HISS gives a neutral Ni vacancy (site 3 of 3) in Mn4FeNi5 (space group C2/m) (30-atom cell) a DOS within ~0.4 eV of EF of 0.108 states/eV per atom, a spin polarization near EF of 98.28 %, a net magnetic moment of the simulation cell (spin only) of 72 Bohr magnetons and a largest local magnetic moment (spin contribution) of 4.141 Bohr magnetons.
PET-MAD-S 1.6 (machine-learned potential) gives NbMo5CN5 (space group Pm) a G_Hill of 124.1 GPa, an E_Hill of 319.8 GPa, a highest Γ-point phonon frequency of the simulation cell of 550.1 cm-1, a Hill-averaged Poisson ratio of 0.289, a polycrystalline longitudinal sound velocity of 6.895 km/s and a transverse acoustic velocity vT in polycrystalline form of 3.757 km/s.
PET-OMat-S (machine-learned potential) predicts that a neutral In antisite on the Zr site (In_Zr) in Sc5ZrIn4 (space group P4/mmm, tetragonal) (supercell size: 40 atoms, reference: pure elements) has a formation energy E_f of -0.5 eV.
r2SCAN gives C incorporated on the N sublattice (C_N) in InGaNAs (space group Pmc2_1, orthorhombic) (1/8 substitution) a substitution energy of 2.3 eV.
HSE06 predicts that La incorporated on the Nb sublattice (La_Nb) in monoclinic AlNbO4 (space group C2/m, monoclinic) (1/6 substitution) has a computed maximum gap around the Fermi energy of 4.788 eV and a computed occupied-unoccupied gap of 4.788 eV.
PBEsol+D3(BJ) gives the (001) surface of AuBiAs (space group P213) (9.8 Å film) (remark: doubtful: it includes the strain energy of another functional's geometry) a surface formation energy of 1.0 J m-2.
r2SCAN predicts that Nb6IrSn (space group Pm-3, cubic) has an a of 5.219 angstrom.
HISS predicts that Hf2TiIrO8 (space group Cmm2, orthorhombic) has a largest local magnetic moment (spin contribution) of 0.633 Bohr magnetons.
r2SCAN predicts that the (110) surface of CoPt2Cu (space group P4/mmm) (5.7 Å film) has a work function of 5.1 eV.
HSE06 gives a Ba3Pd2Ga2(100) slab (space group Immm, orthorhombic) (8.7 Å thick) a DOS within ~0.2 eV of EF of 0.602 states/eV per atom.
HISS gives a CuAlSeTe(010) slab (space group Cc, monoclinic) (12.2 Å thick) an E_vac − E_VBM of 6.2 eV.
PBEsol gives a Ba2Au(110) slab (space group Fd-3m, cubic) (11.6 Å thick) a work function of 2.5 eV.